Computed values

hydrogenated a-Si containing 10 atomic percent hydrogen (represented by H₁₂Si₁₀₈), reaction Si-Si + HBr → Si-Br + H-Si of one molecule with one Si-Si bond, at one 2.29 Å bond picked as typical, with the attacked Si bonded to 1 H and 3 Si, and the leaving Si to 4 Si at angles of 103°, 113° and 123° to the bond, with the molecule beside it, before it reacts
functional: r2SCAN+rVV10
remark: a learned potential made the glass
distance from the attacked Si to the leaving Si: 2.31 Å
distance from the attacked Si to the molecule's Br: 2.97 Å
distance from the molecule's Br to the transferred H: 1.49 Å
distance from the leaving Si to the transferred H: 2.33 Å

ordered Hf₀.₅Zr₀.₅O₂ (Pc), Al at the Hf position adjacent to F at the O position, polar orthorhombic phase, Hf and Zr in alternate (001) planes, charge -1, spin 1/2, on the O site with 2 Hf and 1 Zr at a mean 2.11 Å, about C1 symmetry, nucleus: Zr with 7 O at 2.07 to 2.26 Å, 3.52 Å from the atom with the most spin
functional: DD-PBE0 on HSE06 geometries
remark: hardly checked against measurements for such a metal; the orbital term is left out, and may be large; the isotropic part lacks core polarization
axial ⁹¹Zr hyperfine coupling b (A∥ = a + 2b): 1.27 MHz

AlSc (Pm3̄m), bound He–vacancy pair, with the vacancy on the Al site,
functional: RPBE on rescaled r2SCAN geometries
remark: not checked against measurements
log10 of the vacancies per host atom needed to trap half of the He (100 °C): -21.3
log10 of the vacancies per host atom needed to trap half of the He (400 °C): -12.1
log10 of the vacancies per host atom needed to trap half of the He (800 °C): -7.8

isolated slab with 6 metal-atom layers built from bulk ferroelectric Pca21 ZrO₂ in the (001) orientation, polarization along c, 1×2 surface cell, positive and negative polar surfaces bearing 2 OH⁻ and 2 H⁺ respectively, Y-doped (2 on Zr sites, with 1 O vacancy, per 53 Å² cell), dopants in the surface cation layer on the negative side
functional: LDA on r2SCAN+rVV10 geometries
remark: not checked against measurements; includes a lasting rearrangement of the host; sensitive to the arrangement of H
change on doping in the vacuum-level step (polarization's positive face minus polarization's negative face): -0.81 eV

ordered Mg₀.₅Zn₀.₅Se (P4̄m2), Te at the Se position, chemically ordered alloy, elemental reservoirs (Δμ_i = 0 for all species)
functional: r2SCAN+rVV10 with HSE06 band edges
remark: not checked against measurements
formation energy with Fermi level in mid gap: 0.87 eV
most stable charge with Fermi level in mid gap: 0.00 e

post-reaction complex of the gas-phase protolysis Al(N(CH₃)₂)3 + HBr → Al(N(CH₃)₂)2Br + HN(CH₃)₂, singlet state
functional: PW6B95-D3(BJ)//ωB97X-D3(BJ)
remark: not checked against measurements
enthalpy at 298 K relative to the separated reactants: -206.2 kJ/mol

hydroxylated α-cristobalite SiO₂(101) (4.9 OH/nm², single silanols), etch step (*O)3Zr(OH) + HCl(g) → (*O)3ZrCl + H2O(g) (HCl replacing OH; Zr in place of the reacting Si atom), 1.63 nm² slab model
functional: RPBE//r2SCAN+rVV10
remark: not checked against measurements
adsorption energy before reaction (negative if bound): -0.21 eV

amorphous oxide with a metal composition of In:Ga:Zn = 1:2:1, O atom (bonded to 2 In and 2 Zn; 2.84 Å from the defect) at interstitial H (charge +1; as a hydroxyl; nearest metals Zn at 2.3 Å, In at 2.4 Å, Ga at 2.6 Å, In at 2.6 Å and Ga at 2.8 Å)
functional: r²SCAN
remark: not checked against measurements; a learned potential made the glass; without the cell's charged background, about 0.2 eV higher per unit of positive charge; with the core hole its sign may differ
initial-state O 1s binding-energy shift (relative to its element's mean in the defect-free film): 0.18 eV
initial-state O 1s binding-energy shift (relative to the same atom without the defect): 0.27 eV

sphalerite zinc selenide, Al at the Zn position adjacent to a Zn vacancy, charge state -1
functional: r²SCAN
Bader charge of Se (one atom 1.3 Å from the defect's centre): -1.04 e
Bader charge of Se (mean over 2 atoms 3.0 Å from the defect's centre): -0.73 e
Bader charge of Se (mean over 2 atoms 3.1 Å from the defect's centre): -1.05 e
Bader charge of Zn (mean over 2 atoms 3.4 Å from the defect's centre): 0.80 e
Bader charge of Zn (mean over 2 atoms 3.5 Å from the defect's centre): 0.79 e
Bader charge of Se (one atom 4.1 Å from the defect's centre): -0.74 e

the reaction MoCl5* → MoCl4* + Cl* on Mo(321) precovered with 7.2 CH3 per nm², 1.11 nm² cell
functional: r2SCAN+rVV10//rev-vdW-DF2
remark: the same calculation in rev-vdW-DF2 missed its lab check on clean surfaces' barriers; the layer rearranges into a higher form than its reference, and a lower one may exist; the search may have missed a lower arrangement of the layer
activation barrier from the adsorbed reactant: 0.40 eV
energy of the transition state relative to the gas-phase reactant: -2.75 eV

GaAlSb2 (P-4m2), Be on Ga's site, an ordered alloy, with the pure elements as reservoirs
functional: rev-vdW-DF2 with HSE06 band edges
remark: not checked against measurements
formation energy with Fermi level in mid gap: 0.35 eV
most stable charge with Fermi level in mid gap: -1 e

β-Si₃N₄ (0001) surface without adsorbates, surface Si atom (bonded to 3 N, and to C of the adsorbate; 0.3 Å below the adsorbate-free surface's top heavy atom) beside reacted Mo(CO)6 (split into C5MoO5 (on N and Si) and CO (on N and Si)), surface coverage 0.67 nm⁻²
functional: r2SCAN+rVV10
remark: the surface is metastable, as it has a lower form; other products may be lower
shortest bond length Si-N: 1.69 Å
longest bond length Si-N: 1.80 Å
bond length Si-C (to the adsorbate): 2.01 Å

Pt (Fm-3m), free-standing 0.68 nm thick (111) film, 3 atomic layers, with 7.5 Cl atoms/nm² adsorbed in an ordered layer on the top face
functional: PBEsol
remark: not checked against measurements; the adsorbed atoms are so close that they probably repel and overlap
adsorption energy per Cl atom (against ½ Cl2, negative if bound, without zero-point energy): -1.04 eV

SiHI* → SiH* + I* on Si/Ti-terminated Ti₅Si₃(0001)
functional: harmonic transition-state theory on rev-vdW-DF2
remark: this method missed its lab check on barriers; the program warned about an electronic state; the barrier may be far too high, as the top wasn't joined to the reactant; no saddle, as the path falls straight to the products
log10 of the forward rate constant in s⁻¹ (200 °C): 4.2
log10 of the forward rate constant in s⁻¹ (300 °C): 5.7
log10 of the forward rate constant in s⁻¹ (400 °C): 6.7
log10 of the backward rate constant in s⁻¹ (300 °C, per site at unit coverages): -3.7

C (Fd-3m), Rh on C's site, charge 0, spin 1/2, about C3v symmetry, nucleus: C with 4 C at 1.52 to 1.54 Å, 3.65 Å from the atom with the most spin, mean of 3 alike
functional: DD-PBE0 on HSE06 geometries
isotropic ¹³C hyperfine coupling a: 7.91 MHz
axial ¹³C hyperfine coupling b (A∥ = a + 2b): 1.09 MHz
net spin on the atom (in its Voronoi cell): 0.007 electrons

amorphous Ga-Zn oxide (Ga:Zn = 1:5), O atom (bonded to 2 Ga and 1 Zn; 2.86 Å from the defect) at an O vacancy (charge +2; the missing O was bonded to 1 Ga and 3 Zn; nearest metals Zn at 2.2 Å, Zn at 2.4 Å, Zn at 2.8 Å, Ga at 2.9 Å and Ga at 3.1 Å)
functional: r²SCAN
remark: not checked against measurements; a learned potential made the glass; includes a lasting rearrangement of the glass; without the cell's charged background, about 0.2 eV higher per unit of positive charge; with the core hole its sign may differ
initial-state O 1s binding-energy shift (relative to its element's mean in the defect-free film): -0.21 eV
initial-state O 1s binding-energy shift (relative to the same atom without the defect): -0.41 eV